Simulation summary

orthorhombic BC2N [Pmm2], -2.25% biaxial strain in the (100) plane; GGA-PBE; longest C bond length in the first coordination shell 1.558 Å; strain component in the direction normal to (100) 0.426 %
orthorhombic ordered TaW0.5Mo0.5C2 [Amm2], +3% biaxial strain in the (010) plane; r²SCAN; longest C bond length in the first coordination shell 2.332 Å; strain component in the direction normal to (010) -0.982 %
monoclinic BaNCTeCl [P21/m], -1.2% biaxial strain in the (100) plane; GGA-PBE; longest C bond length in the first coordination shell 1.183 Å; strain component in the direction normal to (100) 0.900 %
orthorhombic TaWC2 [Pmm2], +2% biaxial strain in the (001) plane; r²SCAN; longest C bond length in the first coordination shell 2.282 Å; strain component in the direction normal to (001) -1.247 %
SnSi2CGe2 [Imm2], -2.4% biaxial strain in the (010) plane; GGA-PBE; longest C bond length in the first coordination shell 1.886 Å; strain component in the direction normal to (010) 1.200 %
orthorhombic Hf4CN3 [Cmmm]; GGA-PBE; longest C bond length in the first coordination shell 2.271 Å
monoclinic Hf5NbC6 [C2/m], +1% biaxial strain in the (001) plane; r²SCAN; longest C bond length in the first coordination shell 2.345 Å; strain component in the direction normal to (001) -0.484 %
Hf3TiC4 [Pmmm]; GGA-PBEsol; longest C bond length in the first coordination shell 2.308 Å
orthorhombic Ti5Mo2C3N4 [Imm2], +3% biaxial strain in the (100) plane; GGA-PBEsol; longest C bond length in the first coordination shell 2.210 Å; strain component in the direction normal to (100) -1.792 %
orthorhombic Sc3RuC4 [Immm]; GGA-PBEsol; longest C bond length in the first coordination shell 1.429 Å
triclinic lead(II) oxalate [P-1], -0.5% biaxial strain in the (001) plane; rev-vdW-DF2; longest C bond length in the first coordination shell 1.276 Å; strain component in the direction normal to (001) 0.551 %
orthorhombic dicobalt carbide [Pnnm]; GGA-PBE; longest C bond length in the first coordination shell 1.899 Å
monoclinic Ge2COS [Cc], -1.5% biaxial strain in the (001) plane; GGA-PBE; longest C bond length in the first coordination shell 1.893 Å; strain component in the direction normal to (001) 0.265 %
monoclinic ordered Ta0.5Nb1.5CN [Cm], -2% uniaxial strain along [010]; LDA; longest C bond length in the first coordination shell 2.158 Å; average Poisson strain 0.774 %
Nb4CP3 [Pmmm], at 15 GPa; GGA-PBEsol; longest C bond length in the first coordination shell 2.398 Å; relative volume change -6.538 %
orthorhombic ordered Si0.5Ge0.5C7 [Imm2]; GGA-PBE; longest C bond length in the first coordination shell 1.798 Å